First-principles data

Q: What does r²SCAN+D3(BJ) give for a two-dimensional structure of ZrSSe (space group #31) (2 layers)?
A: The ionization potential is 6.22 eV.

Q: What does DFT-PBEsol give for a (100)-oriented Tl2ZnSnSe4 surface (space group #121) (4.0 Å film)?
A: The ionization potential is 5.47 eV.

Task: estimate the PBEsol+SOC result for a (001)-oriented TlAt surface (space group #225) (14.0 Å film).
Answer: ionization potential 4.59 eV

Q: What does DFT-HSE06 give for a (100)-oriented Rb2CdCl2Br2 surface (space group #139) (10.4 Å film)?
A: The ionization potential is 6.78 eV.

Task: estimate the DFT-HSE06 result for a (110)-oriented LaOH surface (space group #216) (7.9 Å film).
Answer: ionization potential 5.09 eV

Task: estimate the DFT (LDA) result for the (11-20) surface of KHS (space group R3m) (12.3 Å film).
Answer: ionization potential 5.03 eV

Q: What does TASK give for a (001)-oriented RaPo surface (space group #225) (14.6 Å film)?
A: The ionization potential is 4.20 eV.

Task: estimate the DFT-r2SCAN result for a two-dimensional structure of Sc2Sb2Se3Te3 (remark: doubtful).
Answer: ionization potential 5.11 eV

Q: What does BEEF-vdW give for a (100)-oriented Li2BaGeO4 surface (space group #121) (8.1 Å film)?
A: The ionization potential is 6.15 eV.

Task: estimate the r²SCAN+D3(BJ)-ATM result for the (101) surface of Cu2ZnI4 (space group I-42m) (21.3 Å film).
Answer: ionization potential 5.38 eV

Task: estimate the HLE16 result for a (010)-oriented Ag2SnSe3 surface (space group #36) (7.3 Å film).
Answer: ionization potential 7.00 eV

Task: estimate the DFT-HSE06 result for a (001)-oriented film of CuBiO3 (about 13 Å thick (on the ordered crystal's own axes), with As for the outermost Bi).
Answer: ionization potential 7.10 eV

Q: What does r²SCAN+rVV10 give for a (010)-oriented BeZnTe2 surface (space group #26) (7.1 Å film)?
A: The ionization potential is 5.44 eV.

Q: What does MS-PBEl give for a (10-10)-oriented film of Li3LaAs2 (about 11 Å thick, with Na for the outermost Li)?
A: The ionization potential is 2.89 eV.

Q: What does r²SCAN+D3(BJ) give for a sheet of SrCdAsI (space group R-3m) (2 layers)?
A: The ionization potential is 5.75 eV.

Q: What does HSE12s give for the (100) surface of Ca2SnO4 (space group Pbam) (11.5 Å film)?
A: The ionization potential is 6.83 eV.

Task: estimate the DFT-r2SCAN result for a (001)-oriented LiPoO2Br surface (space group #11) (14.4 Å film).
Answer: ionization potential 6.01 eV

Task: estimate the HSE06+D3 result for a two-dimensional structure of ScTeI (space group #59) (1 layer).
Answer: ionization potential 5.64 eV

Task: estimate the sX-LDA result for the (100) surface of Na2CN2 (space group C2/m) (11.8 Å film).
Answer: ionization potential 4.74 eV

Task: estimate the r²SCAN+rVV10 result for a (101)-oriented HfGeO4 surface (space group #88) (13.2 Å film).
Answer: ionization potential 6.47 eV

Q: What does sX-LDA give for a two-dimensional structure of Sn2PtS6 (space group #148) (1 layer)?
A: The ionization potential is 7.38 eV.

Q: What does r²SCAN+SOC give for the (001) surface of SiGe (space group Fmmm) (14.6 Å film, hydrogen-capped)?
A: The ionization potential is 4.38 eV.

Task: estimate the HISS result for a (001)-oriented KTaO3 surface (space group #15) (10.5 Å film).
Answer: ionization potential 7.76 eV

Task: estimate the HSE12 result for a (010)-oriented VNbO4 surface (space group #15) (10.0 Å film).
Answer: ionization potential 7.13 eV

Task: estimate the DFT-r2SCAN result for a (010)-oriented CsCNSe surface (space group #62) (15.9 Å film).
Answer: ionization potential 5.30 eV

Q: What does PBEsol+SOC give for a (11-20)-oriented Mg2STe surface (space group #160) (8.5 Å film)?
A: The ionization potential is 5.58 eV.

Q: What does HSEsol+SOC give for a (100)-oriented Cu2HgSiS4 surface (space group #121) (13.5 Å film)?
A: The ionization potential is 6.37 eV.

Task: estimate the TASK result for a (001)-oriented InAlSe2 surface (space group #15) (22.1 Å film).
Answer: ionization potential 5.07 eV

Task: estimate the DFT-HSE06 result for the (100) surface of BeZnSe2 (space group Pmn21) (9.5 Å film).
Answer: ionization potential 6.43 eV

Q: What does DFT (LDA) give for a (010)-oriented CdHg4SeTe4 surface (space group #44) (4.6 Å film)?
A: The ionization potential is 5.31 eV.

Q: What does DFT (LDA) give for a (110) film of MgZnTe2 (about 11 Å thick, with S for the outermost Te)?
A: The ionization potential is 5.64 eV.

Q: What does r²SCAN+D4 give for Sb substituting for Se in a sheet of Ga4TeSeS2 (1 in 4) (remark: doubtful)?
A: The ionization potential is 5.60 eV.